First-principles data

With r2SCAN meta-GGA, we obtain for Sc segregated at the Σ7 (21-30)[0001] symmetric tilt grain boundary in hcp Ru (solute on the Ru site 2.7 Å away from the interface plane, boundary area of 0.61 nm² per solute atom) (remark: this method missed its lab check) a solute segregation energy, referenced to a substitutional site in bulk Ru (negative values favour segregation) of -1.20 eV.